Relaxed structures from a DFT study of MoS2 (P63/mmc); 2H polytype, in shear on (10-10) along [-12-10]

They can include metastable forms, forms that only their symmetry keeps from distorting, and reference structures, such as a clean host or a free molecule. Many lattices were held, and may come from another functional.

The crystal (MoS2), relaxed in r2SCAN+rVV10 with its shear strain held at 1.4% and its other strains free:
{"group": "P2_1/m", "cell": {"a": 3.156, "b": 12.425, "c": 3.174, "beta": 119.39}, "sites": [["Mo", "2e", 0.3334, 0.75, 0.6667], ["S", "4f", 0.3332, 0.1249, 0.6679]]}

The crystal (MoS2), relaxed in r2SCAN+rVV10 with its shear strain held at 3.5% and its other strains free:
{"group": "P2_1/m", "cell": {"a": 3.13, "b": 12.42, "c": 3.173, "beta": 118.43}, "sites": [["Mo", "2e", 0.3337, 0.75, 0.6653], ["S", "4f", 0.3325, 0.1249, 0.671]]}

The crystal (MoS2), relaxed in r2SCAN+rVV10 with its shear strain held at 7% and its other strains free:
{"group": "P2_1/m", "cell": {"a": 3.095, "b": 12.404, "c": 3.17, "beta": 116.74}, "sites": [["Mo", "2e", 0.3346, 0.75, 0.163], ["S", "4f", 0.3299, 0.1249, 0.1759]]}

The crystal (MoS2), relaxed in r2SCAN+rVV10 with its shear strain held at 10.5% and its other strains free:
{"group": "P2_1/m", "cell": {"a": 3.067, "b": 12.379, "c": 3.165, "beta": 114.95}, "sites": [["Mo", "2e", 0.3372, 0.75, 0.6608], ["S", "4f", 0.3248, 0.125, 0.6808]]}

The crystal (MoS2), relaxed in r2SCAN+rVV10 with its shear strain held at 14% and its other strains free:
{"group": "P2_1/m", "cell": {"a": 3.048, "b": 12.343, "c": 3.157, "beta": 113.05}, "sites": [["Mo", "2e", 0.3412, 0.75, 0.659], ["S", "4f", 0.3172, 0.1252, 0.6851]]}

The crystal (MoS2), relaxed in r2SCAN+rVV10 with its shear strain held at 17.5% and its other strains free:
{"group": "P2_1/m", "cell": {"a": 3.035, "b": 12.295, "c": 3.146, "beta": 111.09}, "sites": [["Mo", "2e", 0.3454, 0.75, 0.6536], ["S", "4f", 0.3087, 0.1253, 0.694]]}

The crystal (MoS2), relaxed in r2SCAN+rVV10 with its shear strain held at 24.5% and its other strains free:
{"group": "P2_1/m", "cell": {"a": 3.028, "b": 12.077, "c": 3.118, "beta": 107.0}, "sites": [["Mo", "2e", 0.4025, 0.75, 0.6005], ["S", "4f", 0.2401, 0.1248, 0.7563]]}

The crystal (MoS2), relaxed in r2SCAN+rVV10 with its shear strain held at 21% and its other strains free:
{"group": "P2_1/m", "cell": {"a": 3.029, "b": 12.218, "c": 3.133, "beta": 109.06}, "sites": [["Mo", "2e", 0.3594, 0.75, 0.1409], ["S", "4f", 0.2893, 0.1253, 0.2108]]}

The crystal (MoS2), relaxed in rev-vdW-DF2 with its shear strain held at 1.4% and its other strains free:
{"group": "P2_1/m", "cell": {"a": 3.15, "b": 12.361, "c": 3.169, "beta": 119.39}, "sites": [["Mo", "2e", 0.3333, 0.75, 0.6668], ["S", "4f", 0.3333, 0.1231, 0.6679]]}

The crystal (MoS2), relaxed in rev-vdW-DF2 with its shear strain held at 3.5% and its other strains free:
{"group": "P2_1/m", "cell": {"a": 3.125, "b": 12.356, "c": 3.168, "beta": 118.43}, "sites": [["Mo", "2e", 0.3335, 0.75, 0.6653], ["S", "4f", 0.3326, 0.1231, 0.6714]]}

The crystal (MoS2), relaxed in rev-vdW-DF2 with its shear strain held at 7% and its other strains free:
{"group": "P2_1/m", "cell": {"a": 3.091, "b": 12.338, "c": 3.165, "beta": 116.73}, "sites": [["Mo", "2e", 0.3342, 0.75, 0.663], ["S", "4f", 0.3303, 0.1232, 0.6766]]}

The crystal (MoS2), relaxed in rev-vdW-DF2 with its shear strain held at 10.5% and its other strains free:
{"group": "P2_1/m", "cell": {"a": 3.064, "b": 12.312, "c": 3.159, "beta": 114.93}, "sites": [["Mo", "2e", 0.3365, 0.75, 0.6612], ["S", "4f", 0.3253, 0.1233, 0.6813]]}

The crystal (MoS2), relaxed in rev-vdW-DF2 with its shear strain held at 14% and its other strains free:
{"group": "P2_1/m", "cell": {"a": 3.047, "b": 12.275, "c": 3.151, "beta": 113.02}, "sites": [["Mo", "2e", 0.3402, 0.75, 0.6595], ["S", "4f", 0.3179, 0.1235, 0.6858]]}

The crystal (MoS2), relaxed in rev-vdW-DF2 with its shear strain held at 17.5% and its other strains free:
{"group": "P2_1/m", "cell": {"a": 3.035, "b": 12.229, "c": 3.14, "beta": 111.04}, "sites": [["Mo", "2e", 0.3453, 0.75, 0.6543], ["S", "4f", 0.3083, 0.1237, 0.6948]]}

The crystal (MoS2), relaxed in rev-vdW-DF2 with its shear strain held at 24.5% and its other strains free:
{"group": "P2_1/m", "cell": {"a": 3.03, "b": 11.969, "c": 3.113, "beta": 106.97}, "sites": [["Mo", "2e", 0.4159, 0.75, 0.5897], ["S", "4f", 0.2254, 0.123, 0.7694]]}

The crystal (MoS2), relaxed in rev-vdW-DF2 with its shear strain held at 22.75% and its other strains free:
{"group": "P2_1/m", "cell": {"a": 3.029, "b": 12.121, "c": 3.119, "beta": 107.99}, "sites": [["Mo", "2e", 0.3626, 0.75, 0.6389], ["S", "4f", 0.2823, 0.1239, 0.7173]]}

The crystal (MoS2), relaxed in rev-vdW-DF2 with its shear strain held at 21% and its other strains free:
{"group": "P2_1/m", "cell": {"a": 3.03, "b": 12.161, "c": 3.127, "beta": 109.01}, "sites": [["Mo", "2e", 0.362, 0.75, 0.6394], ["S", "4f", 0.2858, 0.1239, 0.7141]]}

The crystal (MoS2), relaxed in rev-vdW-DF2 with its shear strain held at 19.25% and its other strains free:
{"group": "P2_1/m", "cell": {"a": 3.032, "b": 12.192, "c": 3.134, "beta": 110.03}, "sites": [["Mo", "2e", 0.3548, 0.75, 0.6472], ["S", "4f", 0.296, 0.1238, 0.7039]]}
